Calculated properties

Cu3SbS4 [Amm2] (Ima2 atomic arrangement) was studied in HSE06 (remark: doubtful: it includes the strain energy of another functional's geometry), where its E − E(P-43m ordering) equals 106.8 meV/atom.
Within PBEsol, Mn2Co5 [R-3m] is found to have an atomic volume of 10 Å3/atom.
Within r²SCAN, TiW3S6Se2 [R-3m] is found to have a DOS near EF (about ±0.4 eV) of 0.530 states/eV per atom.
Within r²SCAN, MgHf4N5 [I4/m] (uniaxial strain ∥ [001]: +1.5%) is found to have a DOS near EF (about ±0.2 eV) of 0.204 states/eV per atom and a uniaxial stress σ (positive in tension) of 7.600 GPa.